First-principles data

DFT-r2SCAN gives CoPtSn₄ (P4/mmm) an absorptive part ε_2 of the interband dielectric function averaged from 800 to 2500 nm of 25. DFT-r2SCAN predicts that Ta₃V₈W (P3m1) has an absorptive part ε_2 of the interband dielectric function averaged from 800 to 2500 nm of 47. DFT-r2SCAN gives Hf₂IrRh (Cmcm) an absorptive part ε_2 of the interband dielectric function averaged from 800 to 2500 nm of 33. r2SCAN+rVV10 gives GeS₂Te₃Y₆ (C2/m) an absorptive part ε_2 of the interband dielectric function averaged from 800 to 2500 nm of 12. DFT-r2SCAN gives GeSc₂Si (P2₁/m) an absorptive part ε_2 of the interband dielectric function averaged from 800 to 2500 nm of 20. DFT-r2SCAN gives Ir₃La₂Sb₄Zn (P-4m2) an absorptive part ε_2 of the interband dielectric function averaged from 800 to 2500 nm of 23. DFT-r2SCAN predicts that Sc8P3NSe4 (R-3m) has an absorptive part ε_2 of the interband dielectric function averaged from 800 to 2500 nm of 7.7. DFT-r2SCAN gives Al₂HfPt₄Sc (P-6m2) an absorptive part ε_2 of the interband dielectric function averaged from 800 to 2500 nm of 24. DFT-r2SCAN gives Ir₃Mo₂V (Pmmm) an absorptive part ε_2 of the interband dielectric function averaged from 800 to 2500 nm of 35. DFT-r2SCAN predicts that LaNiSn (P-62m) has an absorptive part ε_2 of the interband dielectric function averaged from 800 to 2500 nm of 33. DFT-r2SCAN gives AlCuVZn (P4mm) an absorptive part ε_2 of the interband dielectric function averaged from 800 to 2500 nm of 31. DFT-r2SCAN gives AuBaCuSn₂ (I-4m2) an absorptive part ε_2 of the interband dielectric function averaged from 800 to 2500 nm of 15. DFT-r2SCAN gives Pd₂Pt₃Zn₃ (Immm) an absorptive part ε_2 of the interband dielectric function averaged from 800 to 2500 nm of 47. r2SCAN+rVV10 predicts that Ag₃Ba₂Bi₄Y (P-4m2) has an absorptive part ε_2 of the interband dielectric function averaged from 800 to 2500 nm of 10. DFT-r2SCAN gives Hf4PdAg (P4/mmm) an absorptive part ε_2 of the interband dielectric function averaged from 800 to 2500 nm of 34. r2SCAN+rVV10 predicts that InTe₂Y₃ (Immm) has an absorptive part ε_2 of the interband dielectric function averaged from 800 to 2500 nm of 21.